Computed values

formula	symmetry	case	method	remark	result	measured
PbCdBr3	R-3	-	DD-RSH-CAM with spin-orbit coupling	-	calculated band-gap energy 2.04 eV	-
PrNiGe	Pnma	-	r²SCAN	-	enthalpy of formation -0.69 eV/atom	-
H in Rh containing 10000 ppm In at 141 °C and +1.2 GPa	-	-	PBE with harmonic solubility and trapping	positive pressure is hydrostatic tension	log₁₀ of the apparent Sieverts' constant KS in mol/(m³·√Pa) -2.75	-
YRu2B2	Fddd	-	PBE	-	calculated band-gap energy 0.00 eV	-
Al/Al(100) (ε = −2%, T = 290 K, F = 3 ML/s)	-	-	PBE hop and exchange barriers with kinetic Monte Carlo	-	fraction of atoms incorporated into the seed layer by exchange 0.0 %	-
CuInSe2, doped with 10^15 cm⁻³ Zn, grown at 350 °C with anion share 1 and copper share 1	-	-	VASP (PBEsol)	-	log10 of the p-type carrier density in 1/cm³ 20.70; thermal ionisation energy of the acceptor 0.0386 eV; log₁₀(compensating charge density/cm⁻³) 18.1; μ − μ_sat -0.761 eV	-
Ba2CaPd2	R-3	-	r²SCAN	-	ρ_calc 5.42 g/cm^3; cohesive energy 3.41 eV/atom	-
Y6Pd7	R-3	-	r²SCAN	-	ρ_calc 7.52 g/cm^3; ΔE vs. competing phases 33 meV/atom; cohesive energy 5.00 eV/atom; D(EF) 0.58 per eV per atom	-
liberite (Li2BeSiO4)	-	-	r²SCAN	-	ρ_calc 2.72 g/cm^3; ΔE vs. competing phases -36 meV/atom; cohesive energy 5.70 eV/atom	density = 2.688 g/cm³ (liberite)
BN	Fmm2	-	r2SCAN+D4	-	ρ_calc 2.29 g/cm^3	BN (cubic, zincblende, F-43m): density = 3.48 g/cm³ (theoretical density)
CuSe	P4/nmm	-	r²SCAN	-	net magnetic moment μ 0.00 μB per atom	-
CuAl2-type AgIn2 (211) surface	-	-	PBE	-	WF 3.93 eV	-
LiGaSi2N4	I-4	-	r²SCAN	-	modulus of rigidity 129 GPa; tensile modulus 319 GPa	-
CaZrO3 (0001) surface	R-3	-	r2SCAN+rVV10	-	surface energy 1.15 J/m2	-
AcZnSi	I41md	(103) surface	r²SCAN	-	surface energy 1.03 J/m2	-
Ti3Rh9Pt6H2	C222	-	r²SCAN	-	enthalpy of formation -0.49 eV/atom	-
UIr3B4	P63/m	-	r²SCAN	-	enthalpy of formation -0.35 eV/atom	-
WS2, doped with 10^19.4 cm⁻³ Ta, grown at 1100 °C with anion share 0.6	-	-	our DFT code (r2SCAN)	-	log10 of the p-type carrier density in 1/cm³ 18.85; μ − μ_sat -0.929 eV	-
GdCo2Ge2	I4/mmm	-	r²SCAN	-	V/N 15.7 A^3/atom	-
K2Pd3Sb (10-11) surface	R-3m	-	r²SCAN	-	surface energy 0.57 J/m2	-
Ti4As5 (0001) surface	P-6m2	-	r²SCAN	-	surface energy 0.63 J/m2	-
CuAlSnSe4 (001) surface	I-4	against: TiO2	band alignment (HSE06, as a correction to r2SCAN+rVV10)	-	electron barrier height Φe from rutile-phase TiO2 at the lowest-energy face calculated with HSE06 0.99 eV; HSE06 hole injection barrier from rutile TiO2 -2.78 eV; lower of the electron and hole barriers from rutile TiO2 at the HSE06 level -2.78 eV	-
YOAt	R-3m	-	HSE06+D3	-	calculated smallest direct gap 2.36 eV; ρ_calc 7.49 g/cm^3; ΔE vs. competing phases 103 meV/atom	-
half-Heusler LuPdSb	-	-	HSE06	-	calculated smallest direct gap 1.17 eV	-